DFT results

Task: estimate the r²SCAN result for In4Al2PAs5 [P3m1, no. 156].
Answer: ρ 4.876 g cm⁻³, average nearest-neighbor distance ⟨dNN⟩ 2.536 Å, lattice parameter a 4.178 Å, c-axis length 20.70 Å and average distance from the As site to its 4 nearest neighbors 2.581 Å

Task: estimate the PET-OMat-S (machine-learned potential) result for YMn2Pb2 [I4/mmm, no. 139] (remark: not the ground state).
Answer: elastic stiffness c44 24.45 GPa and Voigt-Reuss-Hill Poisson ratio ν_VRH 0.296

Q: What does PBEsol give for BeHgSn2As4 [I-42m, no. 121]?
A: The bulk modulus is 62 GPa.

Q: What does PET-OMAD-S (machine-learned potential) give for hexagonal Al4SiC4 ((0001) biaxial strain, ε = +0.75%)?
A: The E(ε) − E(0) is 1.745 meV/atom and the mean biaxial stress (tension positive) is 3.278 GPa.

Task: estimate the r²SCAN result for Ga2NP [R3m, no. 160].
Answer: V/N 15.6 Å^3/atom

Task: estimate the LDA result for Ag4Pt2InAl [P-6m2, no. 187].
Answer: ΔHf -0.18 eV/atom

Task: estimate the mBEEF result for K4SeTe [R-3m, no. 166].
Answer: electron effective mass m* 0.36 mₑ

Q: What does HSE06 give for SnGe2SiS8 [P-4]?
A: The V/N is 25.3 Å^3/atom.

Q: What does r²SCAN give for CdInPS [R3m] (+1.2% uniaxial strain along [0001])?
A: The lattice parameter a is 4.151 Å, the c-axis length is 20.71 Å, the ρ is 4.677 g cm⁻³, the average nearest-neighbor distance ⟨dNN⟩ is 2.542 Å, the shortest bond length from P to its first coordination sphere is 2.533 Å and the d_max from P to its first coordination shell is 2.553 Å.

Q: What does r²SCAN give for Hf3Si2 [P4/mbm, no. 127] ((001) biaxial strain, ε = +0.5%)?
A: The V/N is 18.0 Å^3/atom.

Q: What does HSE06 give for Zr2TiHfN4 [I4/mmm]?
A: The calculated bandgap is 0.00 eV.

Task: estimate the MACE-MPA-0 (machine-learned potential) result for MoAl4 [R-3m, no. 166].
Answer: ΔHf -0.02 eV/atom

Q: What does RPA@r²SCAN give for CoP2O6 [P-31m, no. 162] (remark: not the ground state)?
A: The ΔHf is -1.94 eV/atom.

Q: What does HSE06 give for InB4P4Sb [Imm2, no. 44]?
A: The calculated bandgap is 0.00 eV.

Task: estimate the r²SCAN result for LaBN2 [R-3m, no. 166] ((10-10) biaxial strain, ε = -2.25%).
Answer: lowest zone-centre optic mode frequency (negative when imaginary) 208.7 cm⁻¹, directionally averaged lattice thermal conductivity κL at 300 K 14.74 W m⁻¹ K⁻¹, lattice thermal conductivity perpendicular to the c axis at 300 K 15.52 W m⁻¹ K⁻¹, c-axis phonon thermal conductivity κph at T = 300 K 13.19 W m⁻¹ K⁻¹ and directionally averaged lattice thermal conductivity at 300 K without isotope scattering 14.80 W m⁻¹ K⁻¹

Q: What does PBEsol give for ScGaAl2N4 [Cmmm, no. 65]?
A: The ΔHf is -1.19 eV/atom.

Q: What does PBEsol give for V2Nb2CN [P3m1, no. 156]?
A: The elastic stiffness c33 is 435.8 GPa, the elastic stiffness c44 is 82.02 GPa, the Voigt-Reuss-Hill Poisson ratio ν_VRH is 0.292, the polycrystalline longitudinal elastic wave velocity vl is 7.362 km s⁻¹, the vt (polycrystal) is 3.991 km s⁻¹ and the Debye temperature (elastic) is 577.7 K.

Task: estimate the PET-OMAD-S (machine-learned potential) result for In2PAs [I-42d, no. 122].
Answer: ΔHf -0.20 eV/atom

Task: estimate the HSE03 result for PdGaSn [F-43m].
Answer: V/N 20.1 Å^3/atom

Task: estimate the PET-OMat-S (machine-learned potential) result for AuSnAs [R3m, no. 160].
Answer: lowest zone-centre optic mode frequency (negative when imaginary) 58.33 cm⁻¹

Task: estimate the DD-RSH-CAM result for Al2CN2O2 [P6_3/mmc, no. 194].
Answer: calculated bandgap 5.86 eV

Task: estimate the WC result for C49 TiSi2 ((100) biaxial strain, ε = -1%).
Answer: density of electronic states g(E) within roughly 0.2 eV on either side of the Fermi level 0.268 states/eV per atom

Task: estimate the PBEsol result for Mg4SeTe3 [R3m].
Answer: ΔHf -0.91 eV/atom

Q: What does PBEsol0 give for TiSi3O8 [Cmmm, no. 65]?
A: The calculated smallest valence-to-conduction band gap at the same k-point is 4.298 eV.

Q: What does PBEsol give for WRhCu4 [F-43m, no. 216]?
A: The electron-phonon resistivity at 300 K is 65.6 μΩ-cm.

Task: estimate the RPA@r²SCAN result for Ni2AlSi2 [P-3m1].
Answer: ΔHf -0.32 eV/atom

Q: What does MACE-MPA-0 (machine-learned potential) give for CaPdSi [P4/nmm, no. 129]?
A: The bulk modulus is 70 GPa.

Task: estimate the r²SCAN result for La2GaSi [Pmc2_1, no. 26].
Answer: V/N 26.9 Å^3/atom

Task: estimate the PET-OMat-S (machine-learned potential) result for Mg2CdSe2Te [Cmc2_1, no. 36] (-2% axial strain in the [100] direction).
Answer: E(ε) − E(0) 1.634 meV/atom and uniaxial normal stress (compression negative) -0.866 GPa

Task: estimate the SevenNet-l3i5 (machine-learned potential) result for Zr4CoAg [P4/mmm, no. 123].
Answer: lowest zone-centre optic mode frequency (negative when imaginary) 44.87 cm⁻¹

Task: estimate the r²SCAN result for VNbW2C2 [Pm, no. 6].
Answer: ρ 11.91 g cm⁻³, average nearest-neighbor distance ⟨dNN⟩ 2.087 Å, lattice parameter a 4.675 Å, cell length b 3.040 Å, c-axis length 5.254 Å and conventional unit-cell parameter β 90.38 degrees

Task: estimate the r²SCAN result for Sc3C2 [P-3m1, no. 164].
Answer: V/N 16.7 Å^3/atom